Compound, Space group, Theory, States at the Fermi level [per eV per atom]
W3Mo, P4/mmm, r2SCAN, 0.48
CaCo2Ga3, Cmcm, r2SCAN, 0.52
Ba2Ag7Zn2, C2/m, r2SCAN, 0.46
Sc3ZnO, Cmcm, r2SCAN, 0.44